Simulation summary

At the PBEsol level, a neutral C monovacancy in Zr4CO in Pnc2 (24-atom cell) shows a DOS within ~0.4 eV of EF of 0.744 states/eV per atom. At the PBEsol level, Au-site Li (next to 2 Ni and 6 Sn) in Ni2Au3CuSn6 in P-31m (1 in 9) shows a DOS within ~0.4 eV of EF of 0.396 states/eV per atom. At the HSE06 level, Cu7Al6 in R-3m shows a DOS within ~0.4 eV of EF of 0.233 states/eV per atom. At the r2SCAN level, Mo-site K (site 1 of 2) in MoN in P63/mmc (1 in 16) shows a DOS within ~0.4 eV of EF of 0.368 states/eV per atom. At the HLE17 level, Mo-site Fe in TaMoN in P4/nmm (1 in 8) shows a DOS within ~0.4 eV of EF of 0.386 states/eV per atom, a spin polarization near EF of 9.59 %, a net spin magnetisation per cell of 2.217 Bohr magnetons and a max. atomic spin moment ms of 2.512 Bohr magnetons. According to r2SCAN, Fe-site Os (site 2 of 3) in Fe6GaSi in P4/mmm (16.7% Os) has a DOS within ~0.4 eV of EF of 0.716 states/eV per atom, a spin polarization near EF of -35.38 %, a net spin magnetisation per cell of 12.8 Bohr magnetons and a max. atomic spin moment ms of 2.615 Bohr magnetons. According to PBEsol, AgCrSnSe4 in Imma has a DOS within ~0.4 eV of EF of 0.308 states/eV per atom, a spin polarization near EF of 21.42 % and a max. atomic spin moment ms of 2.641 Bohr magnetons. According to PBEsol, neutral antisite N on the C sublattice (next to 2 Hf and 4 Ta) in Hf2Ta2C3N in Pmmm (32-atom cell) has a DOS within ~0.4 eV of EF of 0.263 states/eV per atom. At the HSE06 level, Pt-site As (site 2 of 2) in TiAl3-type VPt3 (1 in 24) shows a DOS within ~0.4 eV of EF of 0.488 states/eV per atom, a spin polarization near EF of 28.20 % and a max. atomic spin moment ms of 1.915 Bohr magnetons. At the LDA level, PtPd3Te4Se4 in Cm shows a DOS within ~0.4 eV of EF of 0.430 states/eV per atom. According to r2SCAN, ScRh3B4 in P63/m has a DOS within ~0.4 eV of EF of 0.172 states/eV per atom. At the LDA level, Co7Ni in Fm-3m shows a DOS within ~0.4 eV of EF of 1.277 states/eV per atom, a spin polarization near EF of -40.52 % and a max. atomic spin moment ms of 1.571 Bohr magnetons. According to PBEsol, B1 InN has a DOS within ~0.4 eV of EF of 0.167 states/eV per atom. According to HSE03, ZrRhAl5 in P4/mmm has a DOS within ~0.4 eV of EF of 0.263 states/eV per atom. At the GAM level, Bi substituting for Ge (site 1 of 3) in La2Ni3RhGe4 in C222 (1 in 12) shows a DOS within ~0.4 eV of EF of 0.708 states/eV per atom. At the HISS level, a neutral Sn vacancy in Zr4NiSn in P4/mcc (24-atom cell) shows a DOS within ~0.4 eV of EF of 0.791 states/eV per atom.